DFT results

Q: What does r2SCAN+rVV10 give for the band of the umbrella of SiH3 bonded to Si (one mode per cell) at the reacting site after the step Si2H6(g) → SiH3* + SiH3* (at the two atoms of one dimer (bare Si and bare C)) on otherwise H-covered Si(001)-2×1 (2.4 nm² cell) (remark: not checked against measurements; the product may have lower forms)?
A: The infrared intensity per cell for polarization perpendicular to the surface is 78 km/mol.

Task: estimate the GGA-PBEsol result for the band of the bend of NH bonded to two Si (one mode per cell) at the reacting site after the step N-HfCl3* + N2H4 → N-HfCl2(NHNH2)* + HCl (earlier: HfCl4 binds at N-H and loses Cl as HCl) on β-phase Si3N4 (0001) surface with areal densities of 6.0 NH2/nm² and 6.0 NH/nm² (1.5 nm² per periodic cell) (remark: not checked against measurements; the product may have lower forms; rough, from few k-points).
Answer: absolute IR intensity A per cell (E ∥ surface, both directions summed) 160 km/mol

Task: estimate the GGA-PBEsol result for the band of the O-H stretch of weakly hydrogen-bonded OH bonded to Si (the higher in wavenumber of 2 such; 3 modes per cell) at the reacting site before the step O-H* + Si(nPr)(OMe)3 → O-Si(nPr)(OMe)2* + MeOH on α-cristobalite SiO2(101) with 4.9 single silanols per nm² (1.6 nm² cell) (remark: not checked against measurements).
Answer: infrared intensity per cell for polarization perpendicular to the surface 3.7 km/mol